First-principles data

| Compound | Case | Method | Remark | Result |
|---|---|---|---|---|
| a-In-Ga-O (cation ratio In:Ga = 2:1) | metal with a share of the trapped electrons at an O vacancy (charge 0) | r²SCAN ΔSCF | not checked against measurements; a learned potential made the glass; some sites may ionize in a larger cell; some sites aren't minima in HSE06; some sites include a lasting rearrangement of the glass | avg. ΔBE(Ga 2p) (16 Ga sites, vs. mean Ga BE of the defect-free film) -0.41 eV; lowest Ga 2p chemical shift from the mean gallium binding energy in the defect-free film (16 sites where the atom is gallium) -0.87 eV; highest Ga 2p core-level shift among 16 Ga sites, relative to the mean Ga 2p binding energy of the defect-free film 0.08 eV; site-to-site variation (1σ) in the Ga 2p core-level shift across the 16 sites where the atom in question is Ga 0.26 eV; avg. ΔBE(Ga 2p) (12 sites bonded to 3 O, vs. mean Ga BE of the defect-free film) -0.41 eV; avg. ΔBE(Ga 2p) (4 sites bonded to 4 O, vs. mean Ga BE of the defect-free film) -0.39 eV |
| In-Ga-Zn oxide (amorphous, 1:2:1 metal atomic ratio) | metal atom (of those within 4 Å) whose 1s level changes most at interstitial H (charge +1) | HSE06 ΔSCF on r²SCAN geometries | not checked against measurements; a learned potential made the glass; without the cell's charged background, about 0.2 eV higher per unit of positive charge; some sites include a lasting rearrangement of the glass | avg. ΔBE(Ga 2p) (9 Ga sites, vs. mean Ga BE of the defect-free film) 0.19 eV; lowest Ga 2p chemical shift from the mean gallium binding energy in the defect-free film (9 sites where the atom is gallium) -0.25 eV; highest Ga 2p core-level shift among 9 Ga sites, relative to the mean Ga 2p binding energy of the defect-free film 0.86 eV; avg. ΔBE(Ga 2p) (5 sites bonded to 4 O, vs. mean Ga BE of the defect-free film) 0.17 eV; avg. ΔBE(Ga 2p) (4 sites bonded to 5 O, vs. mean Ga BE of the defect-free film) 0.21 eV; avg. ΔBE(In 3d) (10 In sites, vs. mean In BE of the defect-free film) 0.47 eV |
| In-Ga-Zn oxide (amorphous, 2:3:1 metal atomic ratio) | Ga atom (neighbours O at 1.79, 1.81 and 1.90 Å; H at 1.69 Å; nearest metal Ga at 3.11 Å; 1.69 Å from the defect) at an O vacancy holding two H (charge +2; as one H on metal and a hydroxyl; the missing O was bonded to 2 In and 1 Ga; nearest metals Ga at 1.8 Å, In at 2.1 Å, In at 2.5 Å, Ga at 2.9 Å and Zn at 3.1 Å) | HSE06 ΔSCF on r²SCAN geometries | not checked against measurements; a learned potential made the glass; without the cell's charged background, about 0.2 eV higher per unit of positive charge | Ga 2p chemical shift in binding energy, referenced to the average of all Ga sites in the defect-free film 0.59 eV |
| In-Ga-Zn oxide (amorphous, 1:3:2 metal atomic ratio) | Ga atom (neighbours O at 1.84, 1.85 and 1.85 Å; H at 1.56 Å; nearest metal Ga at 2.96 Å; 1.56 Å from the defect) at interstitial H (charge -1; as H on metal; nearest metals Ga at 1.6 Å, Zn at 1.8 Å, Ga at 3.1 Å, In at 3.2 Å and Ga at 3.3 Å) | HSE06 ΔSCF on r²SCAN geometries | not checked against measurements; a learned potential made the glass; usually not the lowest form at this charge; without the cell's charged background, about 0.2 eV higher per unit of positive charge | Ga 2p chemical shift in binding energy, referenced to the average of all Ga sites in the defect-free film -0.07 eV |
| a-Ga-Zn-O (cation ratio Ga:Zn = 5:1) | nearest metal to an H on metal at an O vacancy holding two H (charge 0) | LAK ΔSCF on r²SCAN geometries | not checked against measurements; a learned potential made the glass; some sites include a lasting rearrangement of the glass | avg. ΔBE(Ga 2p) (16 Ga sites, vs. mean Ga BE of the defect-free film) -0.11 eV; lowest Ga 2p chemical shift from the mean gallium binding energy in the defect-free film (16 sites where the atom is gallium) -0.48 eV; highest Ga 2p core-level shift among 16 Ga sites, relative to the mean Ga 2p binding energy of the defect-free film 0.21 eV; site-to-site variation (1σ) in the Ga 2p core-level shift across the 16 sites where the atom in question is Ga 0.21 eV; Ga 2p core-level binding energy shift relative to the Ga average in the defect-free film, averaged over the 6 sites bonded to 3 O and 1 H -0.10 eV; Ga 2p core-level binding energy shift relative to the Ga average in the defect-free film, averaged over the 3 sites bonded to 3 O and 2 H 0.15 eV |
| a-In-Ga-O (cation ratio In:Ga = 1:1) | Ga atom (neighbours O at 1.83, 1.87, 1.87 and 2.29 Å; H at 1.73 Å; nearest metal Ga at 3.09 Å; 1.73 Å from the defect) at an O vacancy holding two H (charge +2; as one H on metal and a hydroxyl; the missing O was bonded to 3 Ga; nearest metals Ga at 1.9 Å, Ga at 2.0 Å, Ga at 2.4 Å, In at 3.3 Å and Ga at 3.3 Å) | HSE06 ΔSCF on r²SCAN geometries | not checked against measurements; a learned potential made the glass; without the cell's charged background, about 0.2 eV higher per unit of positive charge | Ga 2p chemical shift in binding energy, referenced to the average of all Ga sites in the defect-free film 0.72 eV |
| In-Ga-Zn oxide (amorphous, 1:4:1 metal atomic ratio) | Ga atom (neighbours O at 1.88, 1.91, 1.92, 1.92 and 1.98 Å; nearest metal Ga at 2.90 Å), sample 4, generated by quenching, no defect introduced | HSE06 ΔSCF on r²SCAN geometries | not checked against measurements; a learned potential made the glass | Ga 2p chemical shift in binding energy, referenced to the average of all Ga sites in the defect-free film 0.19 eV |